r2SCAN-D4//ωB97X-D3(BJ) run on the gas-phase dissociative ionization e⁻ + Co(acac)(C2H4) → Co(C2H4)⁺ + acac + 2 e⁻, acac: acetylacetonato (remark: not checked against measurements) finished: minimum energy thermochemically required for the reaction at 0 K = 11.18 eV
PBEsol ΔSCF on r2SCAN geometries run on fluorite CaF2, complex of a sodium dopant on a calcium site and interstitial fluorine (Na_Ca–F_i), charge 0, atom: F with 3 Ca at 2.30 to 2.32 Å, 1 Na at 2.50 Å and 1 F at 2.89 Å, 2.5 Å from the defect (remark: such values missed their lab check, which had only other elements) finished: F 1s core-level binding energy shift from the defect-free crystal = -0.45 eV
harmonic transition-state theory on RPBE//rev-vdW-DF2 run on N2H4(ad) → 2 NH2(ad) on Ir(111) (CO precoverage: 7.8 nm⁻²), 1.03 nm² cell (remark: the layer rearranges into a higher form than its reference, and a lower one may exist; any barrier to entering the layer is left out; the saddle is mainly another motion than the bond's breaking) finished: log10 of the reactive sticking coefficient at 300 °C, neglecting site blocking by the layer = -9.6
r2SCAN ΔSCF on r2SCAN+rVV10 geometries run on hydroxylated α-Al2O3(0001), with 15.3 bridging OH per nm², W atom (in C5O5W; bonded to 5 C, and to O of the surface) of the adsorbed product of the step W(CO)6 → W(CO)5* + CO, coverage 0.73 per nm² (remark: its lab check passed, but had no case like this; its calibration, in a metal, may not carry over; the product may have lower forms; less sure for a transition metal in a compound) finished: W 4f7/2 binding energy (referenced to the vacuum level of the adsorbate-free surface, calibrated to one measured line) = 36.11 eV
ωB97X-D3(BJ) run on the transition state of the gas-phase abstraction Ga(C2H5)3 + CH3 → Ga(C2H4)(C2H5)2 + CH4, doublet path finished: breaking carbon–hydrogen bond distance = 1.30 Å, C-H Mayer bond order (breaking bond) = 0.58, r_C–H (forming bond) = 1.41 Å, Mayer's bond order for the nascent carbon-hydrogen bond = 0.46
binary-encounter-Bethe (BEB) theory on G0W0 levels//ωB97X-D3(BJ) run on gaseous GeCl3(OtBu), name: (tert-butoxy)trichlorogermane (remark: not checked against measurements) finished: electron kinetic energy at the ionisation cross-section peak (E_peak) = 73 eV
LAK on r2SCAN geometries run on amorphous InGaZnO4, In atom (bonded to 6 O; 2.49 Å from the defect) at interstitial H (charge +1; as a hydroxyl; nearest metals Ga at 2.3 Å, In at 2.5 Å, Zn at 2.5 Å, In at 2.8 Å and In at 3.4 Å) (remark: such values missed their lab check, which had only other elements; a learned potential made the glass; includes a lasting rearrangement of the glass; the sign means little, as η is near 1) finished: nuclear quadrupole interaction constant C_Q(¹¹⁵In) = 236 MHz
RPBE//rev-vdW-DF2 run on reaction Ni(iPr-dad)2(g) + 1/2 CH3OH(g) + 12 O2(g) → Ni(s) + 12 CO2(g) + 4 HCN(g) + 1/2 CO(g) + 15 H2(g), iPr-dad: 1,4-diisopropyl-1,4-diazabutadiene (remark: this method missed its lab check, putting depositions too far uphill) finished: electronic reaction energy ΔEr = -38.41 eV, Gibbs free energy of reaction at 200 °C and 1 bar partial pressure of each gas = -52.60 eV, Gibbs free energy of reaction at 300 °C and 1 bar partial pressure of each gas = -54.94 eV, Gibbs free energy of reaction at 400 °C and 1 bar partial pressure of each gas = -57.31 eV
hybrid DFT (HSE06) run on an O vacancy near the interface of GeO2 on Ge(111), 2.3 Å into the amorphous GeO2 from interface 1, at a site bonded to 2 Ge, Fermi level at the VBM of Ge, against O2 molecules (remark: one site in one model; the carrier is trapped on other atoms nearby; not checked against measurements) finished: formation energy, charge state -2 = 5.30 eV
B3LYP-D4/C-PCM with no outer waters run on [Pd(C5H7O2)(OH)(H2O)] species in an aqueous medium, square planar, singlet, ligand bound by 2 carbonyl O; ligand, in any protonation state: acetylacetonate finished: shortest bond length from Pd to the ligand's carbonyl O = 1.983 Å, longest bond length from Pd to the ligand's carbonyl O = 2.012 Å, Pd–O(hydroxide) bond distance = 1.990 Å, distance between palladium and the coordinated water oxygen = 2.101 Å
binary-encounter-Bethe (BEB) theory on G0W0 levels//ωB97X-D3(BJ) run on gaseous ScCl2(NEtMe), name: dichloro(ethylmethylamido)scandium (remark: not checked against measurements) finished: peak value of the total electron ionisation cross-section Q_ion = 21.8 Å², electron kinetic energy at the ionisation cross-section peak (E_peak) = 72 eV
PBE0-D3(BJ) on r2SCAN+rVV10 geometries run on normal-density SiO2 continuous random network generated by bond switching, reaction Si-O + HBr → Si-Br + H-O of one molecule with one Si-O bond, at one 1.62 Å bond picked for a low transition state, with the attacked Si bonded to 4 O, and the leaving O to 2 Si at an angle of 122° to the bond (remark: not checked against measurements; the glass is a bond-switching model) finished: energy of the pre-reaction complex relative to the gas-phase molecule and the bare glass = 0.14 eV
non-spin-polarized r2SCAN+rVV10//rev-vdW-DF2 run on CH3C(CH2)(CH3)N* → CH3C(CH2)CH3* + N* on Mo5Si3(110) (remark: the same calculation in rev-vdW-DF2 missed its lab check; these minima needn't be the lowest) finished: forward Eb with the local minimum just ahead of the TS on the path as initial state = 1.053 eV, reverse activation barrier from the local minimum immediately after the transition state = 0.313 eV
DD-r2SCAN run on diamond cubic Si in Fd-3m, Al on Si's site next to Sb on Si's site, in its lowest form at each charge finished: relaxation volume in charge state 0 = 16.3 Å³, strain derivative of the formation energy in charge state 0 under tensile biaxial strain in the (001) plane = -127 meV/%, dE_f/dε for uniaxial stress ∥ [110] (ε > 0 in tension, q = 0, min. over orientations) = -63 meV/%, strain derivative of the defect formation energy for uniaxial stress along [110] (tensile strain positive), charge state 0, maximum over defect orientations = -56 meV/%
ωB97M-V/C-PCM//B3LYP-D4 run on OH⁻-induced splitting of SiF3-OSi(OH)3 (SiO2 model cluster) at its Si–O bond under aqueous conditions, 1 further explicit water, etchant at 1 mol/L, a second alternative to the lowest path found, associative path (remark: this method missed its lab check; with so few waters the barrier may be far off) finished: ΔG‡(25 °C, largest rise from reactants or any earlier minimum) = 107.6 kJ mol⁻¹
rev-vdW-DF2 run on HfSSe(Se-Hf-S)/HfS2, halfway between AbC AcB and AbC BaC, HfSSe on top and its atoms listed from the bottom, sites lettered from the bottom, anions in capitals, strained to a common lattice (remark: not checked against measurements) finished: out-of-plane potential difference (top minus bottom, in vacuum) = 7.0 mV